Calculated properties

formula & space group & method & result \\
\hline
CNiPtY₂ & P4/mmm & r2SCAN & average Bader charge of Y 1.79 e; average Bader charge of Ni -0.14 e; average Bader charge of Pt -1.82 e; average Bader charge of C -1.62 e \\
MnZr₅ & Cmmm & r2SCAN & average Bader charge of Zr 0.35 e; average Bader charge of Mn -1.74 e \\
Ta5Rh4Pd & P4/mmm & r2SCAN & average Bader charge of Ta 1.05 e; average Bader charge of Rh -1.07 e; average Bader charge of Pd -0.94 e \\
PbBrCl & R-3m & r2SCAN+rVV10 & average Bader charge of Pb 1.27 e; average Bader charge of Br -0.59 e; average Bader charge of Cl -0.67 e \\
Fe₂PaSc₂ & Immm & r2SCAN & average Bader charge of Pa -0.04 e; average Bader charge of Sc 1.42 e; average Bader charge of Fe -1.40 e \\
LiMnSe₄U & Imma & r2SCAN+rVV10 & average Bader charge of Li 0.89 e; average Bader charge of Mn 1.19 e; average Bader charge of U 1.99 e; average Bader charge of Se -1.02 e \\
CeSe₃Tl₂ & C2/m & r2SCAN+rVV10 & average Bader charge of Tl 0.55 e; average Bader charge of Ce 1.83 e; average Bader charge of Se -0.97 e \\
ordered Ga₀.₈₁₂₅Al₀.₁₈₇₅ & P1 & r2SCAN & average Bader charge of Ga -0.19 e; average Bader charge of Al 0.80 e \\
C₃₂H₃₄B₂N₄O₄ & P1̄ & r2SCAN+rVV10 & average Bader charge of C 0.08 e; average Bader charge of H 0.11 e; average Bader charge of B 2.30 e; average Bader charge of O -1.44 e; average Bader charge of N -1.26 e \\
N₈Na₄Np₃Ta & R3̄m & r2SCAN & average Bader charge of Na 0.85 e; average Bader charge of Np 2.20 e; average Bader charge of Ta 2.55 e; average Bader charge of N -1.57 e \\
Cl₈MnTl₅ & Cmmm & r2SCAN+U+rVV10 & average Bader charge of Tl 0.75 e; average Bader charge of Mn 1.62 e; average Bader charge of Cl -0.67 e \\
CoIn₂LaTe & P4/mmm & r2SCAN+rVV10 & average Bader charge of La 1.36 e; average Bader charge of Co -0.81 e; average Bader charge of In 0.26 e; average Bader charge of Te -1.08 e \\
TbCoC & P42/mmc & r2SCAN & average Bader charge of Tb 1.70 e; average Bader charge of Co -0.06 e; average Bader charge of C -1.64 e \\
Ga₅IrMg & P4/mmm & r2SCAN & average Bader charge of Mg 1.63 e; average Bader charge of Ir -1.51 e; average Bader charge of Ga -0.02 e \\
Ga₂Ir₂Sr & Fddd & r2SCAN & average Bader charge of Sr 1.46 e; average Bader charge of Ir -1.14 e; average Bader charge of Ga 0.41 e \\
Na₃O₈PdTl₃ & R3̄m & r2SCAN & average Bader charge of Na 0.88 e; average Bader charge of Tl 1.51 e; average Bader charge of Pd 1.47 e; average Bader charge of O -1.08 e \\